| Formula | Case | Functional | Remark | Isotropic ¹⁷⁷Hf hyperfine coupling a [MHz] | Axial ¹⁷⁷Hf hyperfine coupling b (A∥ = a + 2b) [MHz] |
|---|---|---|---|---|---|
| monoclinic HfO$_{2}$ | vacancy on the oxygen sublattice (VO), charge -1, spin 1/2, on the O site with 4 Hf at a mean 2.20 Å, about C1 symmetry, nucleus: Hf with 6 O at 2.02 to 2.29 Å, 3.27 Å from the atom with the most spin | r2SCAN on HSE06 geometries | hardly checked against measurements for such a metal; the orbital term is left out, and may be large; the isotropic part lacks core polarization | -8.90 | 3.14 |